First-principles data

optB88-vdW//rev-vdW-DF2 predicts that the reaction NiCp2* → Ni(Cp)* + (Cp)* on Ni/Si-terminated NiSi(111) (remark: the same calculation in rev-vdW-DF2 missed its lab check; the saddle has no imaginary mode on a rigid slab; the saddle is mainly another motion than the bond's breaking) has a transition-state energy relative to the adsorbed reactant of 1.35 eV and an E_a,app (from the gas-phase reactant) of -0.56 eV.

RPBE//rev-vdW-DF2 gives the H-transfer step from adsorbed CH2CHO to the Cu(111) surface, CH2CHO* → CHCHO* + H* a transition-state energy relative to the adsorbed reactant of 1.21 eV.

rev-vdW-DF2 predicts that decomposition of adsorbed Co(PF2)(PF3) to adsorbed Co(PF3) and adsorbed PF2 on Al/Co-terminated CoAl(110) (remark: this method missed its lab check; an earlier saddle may be higher) has a transition-state energy relative to the adsorbed reactant of 0.73 eV.

r2SCAN+rVV10//rev-vdW-DF2 gives CH3C(ads) → CH3(ads) + C(ads) on Mo(110) (remark: the same calculation in rev-vdW-DF2 missed its lab check) a transition-state energy relative to the adsorbed reactant of 1.50 eV.

optB88-vdW//rev-vdW-DF2 gives the surface dissociation step CH4* + * → CH3* + H* on Al/Rh-terminated RhAl(110) (remark: the same calculation in rev-vdW-DF2 missed its lab check) a transition-state energy relative to the adsorbed reactant of 0.92 eV and an E_a,app (from the gas-phase reactant) of 0.77 eV.

optB88-vdW//rev-vdW-DF2 predicts that the step Al(acac)(CH3)_ads → Al(CH3)_ads + acac_ads on the Al/Sc-terminated Al3Sc(111) slab (acac: acetylacetonate) (remark: the same calculation in rev-vdW-DF2 missed its lab check; DFT didn't follow the whole path) has a transition-state energy relative to the adsorbed reactant of 0.51 eV.

rev-vdW-DF2 gives the reaction cyclo[CH(Si)CHCHCHCH]* → (Cp)* + Si* on Si-terminated C49-TiSi2(021) (axes a < c < b) (remark: this method missed its lab check) a transition-state energy relative to the adsorbed reactant of 0.66 eV.

RPBE//rev-vdW-DF2 gives the reaction Pt(MeCp)(CH3)3* → Pt(CH3)3* + (MeCp)* on Pt(111) (remark: the reactant is unbound in this method, so this means little) a transition-state energy relative to the adsorbed reactant of 0.64 eV.

optB88-vdW//rev-vdW-DF2 gives the reaction RhCp(CO)2* → Rh(cyclo[CCHCHCHCH])(CO)2* + H* on Rh(111) precovered with 12.7 H per nm² (1.57 nm² cell) (remark: the same calculation in rev-vdW-DF2 missed its lab check on clean surfaces' barriers) a transition-state energy relative to the adsorbed reactant of 1.35 eV, an E_a,app (from the gas-phase reactant) of -1.24 eV and a transition-state energy relative to that on the clean surface, both referenced to the gas phase of 1.19 eV.

RPBE//rev-vdW-DF2 gives the surface dissociation step SiCl3* + * → SiCl2* + Cl* on Co/Si-terminated CoSi(100) (remark: the top lies below the separated reactants or products) a transition-state energy relative to the adsorbed reactant of 0.10 eV.

r2SCAN+rVV10//rev-vdW-DF2 gives the dissociation of adsorbed Al(CH3CH(CH2)CH3)Br into adsorbed AlBr and CH3CH(CH2)CH3 on Al-terminated Al3Ti(110) (remark: the same calculation in rev-vdW-DF2 missed its lab check; the top lies below the separated reactants or products) a transition-state energy relative to the adsorbed reactant of 0.43 eV.

RPBE//rev-vdW-DF2 gives Cp–SiH3 bond scission in adsorbed cyclo[CH(SiH3)CHCHCHCH] on Ni-terminated δ-Ni2Si(100) (both fragments adsorbed, axes b < a < c) (remark: it probably has a faster way to split) a transition-state energy relative to the adsorbed reactant of 1.10 eV and an E_a,app (from the gas-phase reactant) of -0.48 eV.

RPBE//rev-vdW-DF2 gives the reaction Al(CH2CHCH2)I2* → Al(CH2CHCH2)I* + I* on Al/Ni-terminated NiAl(110) (remark: a bond is so stretched that an adsorbate may be little more than its pieces) a transition-state energy relative to the adsorbed reactant of 0.13 eV.

RPBE//rev-vdW-DF2 predicts that the H-transfer step from adsorbed CHCH2CCCHCHC to the Ir(211) surface, CHCH2CCCHCHC* → CHCHCCCHCHC* + H* has a transition-state energy relative to the adsorbed reactant of 0.73 eV.

rev-vdW-DF2 predicts that the reaction Ti(CH3NCH2)(N(CH3)2)* → Ti(N(CH3)2)* + CH3NCH2* on N/Ti-terminated TiN(100) (remark: this method missed its lab check; the top lies below the separated reactants or products) has a transition-state energy relative to the adsorbed reactant of 2.05 eV.

optB88-vdW//rev-vdW-DF2 predicts that CH3(a) → CH2(a) + H(a) on the Si-terminated (111) face of CoSi2 (remark: the same calculation in rev-vdW-DF2 missed its lab check) has a transition-state energy relative to the adsorbed reactant of 0.83 eV.